Compound, Space group, Theory, Density of states at the Fermi level [per eV per atom]
ordered AgIn0.5Al0.5, P4/mmm, r2SCAN meta-GGA, 0.29
Ce2HgK3S6, C2/m, r2SCAN+rVV10, 0.89
In12PdY4, Im-3m, r2SCAN meta-GGA, 0.22
PSc6Se2Te3, C2/m, r2SCAN meta-GGA, 0.52